Computed values

Task: estimate the RPBE on r2SCAN geometries result for an Hf atom inserted into amorphous Ta4N (relaxation started from the biggest holes in the network, averaged over sites) (remark: the same calculation in r2SCAN missed its lab check; a learned potential made the glass; single hops understate the barrier to diffusion).
Answer: smallest single-jump activation barrier 2.43 eV and E_sol at the saddle point of the easiest hop, referenced to bulk Hf 2.57 eV

Task: estimate the PBEsol on r2SCAN geometries result for an In atom inserted into amorphous Zr41Si11N48 (relaxation started from the biggest holes in the network, averaged over sites) (remark: the same calculation in r2SCAN missed its lab check; a learned potential made the glass; the glass settled further at some sites; other atoms move most in some hops; single hops understate the barrier to diffusion).
Answer: smallest single-jump activation barrier 0.80 eV and E_sol at the saddle point of the easiest hop, referenced to bulk In 1.99 eV

Task: estimate the RPBE on r2SCAN geometries result for an extra K atom in amorphous Ta50Si20N30 (relaxed from the largest voids, mean over sites) (remark: the same calculation in r2SCAN missed its lab check; a learned potential made the glass; other atoms move most in some hops; single hops understate the barrier to diffusion).
Answer: smallest single-jump activation barrier 1.93 eV and E_sol at the saddle point of the easiest hop, referenced to bulk K 5.24 eV

Q: What does r²SCAN give for an Ti atom inserted into amorphous Ta40W35Si25 (relaxation started from the biggest holes in the network, averaged over sites) (remark: this method missed its lab check; a learned potential made the glass; other atoms move most in some hops; the glass settled further at some sites; single hops understate the barrier to diffusion)?
A: The smallest single-jump activation barrier is 1.17 eV and the E_sol at the saddle point of the easiest hop, referenced to bulk Ti is 1.85 eV.

Q: What does r²SCAN give for an extra V atom in amorphous Ti47N33O20 (relaxed from the largest voids, mean over sites) (remark: this method missed its lab check; a learned potential made the glass; single hops understate the barrier to diffusion)?
A: The smallest single-jump activation barrier is 1.15 eV.

Q: What does PBEsol on r2SCAN geometries give for an B atom inserted into amorphous Ti35Al15N50 (relaxation started from the biggest holes in the network, averaged over sites) (remark: the same calculation in r2SCAN missed its lab check; a learned potential made the glass; the glass settled further at some sites; single hops understate the barrier to diffusion)?
A: The smallest single-jump activation barrier is 0.93 eV and the E_sol at the saddle point of the easiest hop, referenced to bulk B is 1.38 eV.

Task: estimate the RPBE on r2SCAN geometries result for an Ag atom inserted into amorphous Ni60Nb40 (relaxation started from the biggest holes in the network, averaged over sites) (remark: the same calculation in r2SCAN missed its lab check; a learned potential made the glass; other atoms move most in some hops; single hops understate the barrier to diffusion).
Answer: smallest single-jump activation barrier 1.63 eV

Q: What does PBEsol on r2SCAN geometries give for an Pd atom inserted into amorphous Cu50Zr50 (relaxation started from the biggest holes in the network, averaged over sites) (remark: the same calculation in r2SCAN missed its lab check; a learned potential made the glass; other atoms move most in some hops; single hops understate the barrier to diffusion)?
A: The smallest single-jump activation barrier is 0.67 eV.